Crystal & Symmetry & Functional & Result \\
\hline
CrRh4Pt & Pmmm & r2SCAN & smallest rhodium–rhodium separation d_min 2.61 Å; distance between the nearest chromium and rhodium atoms 2.63 Å; smallest platinum–platinum separation d_min 2.70 Å \\
Sc2CeLi2Se6 & C2/m, No. 12 & r2SCAN & distance between the nearest scandium and selenium atoms 2.71 Å; distance between the nearest lithium and selenium atoms 2.75 Å; distance between the nearest cerium and selenium atoms 2.82 Å \\
Pu2YK3S6 & C2/m, No. 12 & r2SCAN+rVV10 & distance between the nearest yttrium and sulfur atoms 2.77 Å; distance between the nearest plutonium and sulfur atoms 2.81 Å; distance between the nearest potassium and sulfur atoms 3.17 Å \\
BaMn3(BO3)4 & R32 & r2SCAN+U & distance between the nearest boron and oxygen atoms 1.36 Å; distance between the nearest manganese and oxygen atoms 1.88 Å; distance between the nearest barium and oxygen atoms 2.58 Å \\
CeNa2Br6 & P-31c, No. 163 & r2SCAN+rVV10 & distance between the nearest cerium and bromine atoms 2.79 Å; distance between the nearest sodium and bromine atoms 2.94 Å \\
Ni5PdCu6 & Immm & r2SCAN & smallest nickel–nickel separation d_min 2.44 Å; distance between the nearest nickel and copper atoms 2.45 Å; distance between the nearest nickel and palladium atoms 2.56 Å \\
Cu4Pd7Rh & P-1, No. 2 & r2SCAN & distance between the nearest palladium and copper atoms 2.61 Å; distance between the nearest rhodium and palladium atoms 2.68 Å \\
Mn2NiSe4 & Fd-3m, No. 227 & r2SCAN & distance between the nearest nickel and selenium atoms 2.33 Å; distance between the nearest manganese and selenium atoms 2.55 Å \\
SnNaRbO3 & C2/c, No. 15 & r2SCAN & distance between the nearest tin and oxygen atoms 1.93 Å; distance between the nearest sodium and oxygen atoms 2.27 Å; distance between the nearest rubidium and oxygen atoms 2.90 Å \\
RbO3 & P21, No. 4 & r2SCAN & smallest oxygen–oxygen separation d_min 1.34 Å; distance between the nearest rubidium and oxygen atoms 2.94 Å \\
Au5Zr & P-62m, No. 189 & r2SCAN & smallest gold–gold separation d_min 2.84 Å; distance between the nearest zirconium and gold atoms 2.90 Å \\
Sc4Ni2CuZn & R-3m & r2SCAN & distance between the nearest scandium and copper atoms 2.74 Å; distance between the nearest scandium and nickel atoms 2.75 Å; distance between the nearest scandium and zinc atoms 2.80 Å \\